Crystal & Space group & System & Theory & Net spin on the atom (in its Voronoi cell) [electrons] \\
\hline
diamond cubic Si & Fd-3m & Ag on Si's site next to interstitial H, charge +1, spin 1/2, about C1 symmetry, nucleus: Si with 4 Si at 2.35 to 2.36 Å, 3.75 Å from the atom with the most spin & DD-PBE0 on HSE06 geometries & 0.035 \\
4H-SiC & - & C$_{Si}$-Vac$_{Si}$ associate, 4H polytype, charge -2, spin 1, on the hexagonal site of Si and the quasi-cubic site of Si, about C1 symmetry, nucleus: Si with 4 C at 1.82 to 1.91 Å, 3.78 Å from the atom with the most spin & PBEsol on HSE06 geometries & 0.011 \\
monoclinic HfO$_2$ & P2$_1$/c & Ru$_{i}$ center, charge +1, spin 1/2, about Ci symmetry, nucleus: Hf with 7 O at 2.07 to 2.26 Å and 1 Ru at 2.52 Å, 2.52 Å from the atom with the most spin, mean of 2 alike & r2SCAN on HSE06 geometries & -0.004 \\
alpha-quartz SiO$_2$ & P3$_2$21 & Be$_{Si}$ center, charge -1, spin 1/2, about C1 symmetry, nucleus: Si with 4 O at 1.61 to 1.62 Å, 4.25 Å from the atom with the most spin & DD-PBE0 on HSE06 geometries & 0.001 \\
beta-Si$_3$N$_4$ & P6$_3$/m & N$_{i}$ center, charge 0, spin 1/2, about Cs symmetry, nucleus: Si with 4 N at 1.68 to 1.71 Å, 1.68 Å from the atom with the most spin & PBEsol on HSE06 geometries & 0.029 \\
zincblende InP & F$\bar{4}$3m & Vac$_{In}$-Vac$_{P}$ associate, charge +1, spin 1/2, about Cs symmetry, nucleus: P with 4 In at 2.55 to 2.57 Å, 4.07 Å from the atom with the most spin & DD-PBE0 on HSE06 geometries & 0.043 \\
diamond (C) & - & Cu$_{C}$ center, charge 0, spin 3/2, about Td symmetry, nucleus: C with 4 C at 1.53 to 1.54 Å, 5.05 Å from the atom with the most spin, mean of 12 alike & r2SCAN on HSE06 geometries & 0.007 \\